According to r2SCAN ΔSCF on HSE06 geometries, a Si atom (bonded to 4 Si at 2.34 to 2.35 Å; 2.6 Å from the defect's centre; 6.5 Å into the Si from the interface) at interstitial H (charge -1; 8.2 Å into the Si from the interface) in a stack of (110)Si/SiO2 structure (remark: atoms' shifts narrowly missed their lab check; one small model of the interface; the frozen core made Si's shifts 12% too large in test molecules) has a Si 2p core-level shift relative to the same atom in the defect-free structure of -0.54 eV.

At the rev-vdW-DF2 level, MoOI on Mo(111) (remark: this method missed its lab check) shows an energy of adsorption (negative = exothermic) of -7.36 eV and a formation energy ΔEf with respect to solid molybdenum and gaseous HI, H2O and H2 of -3.92 eV.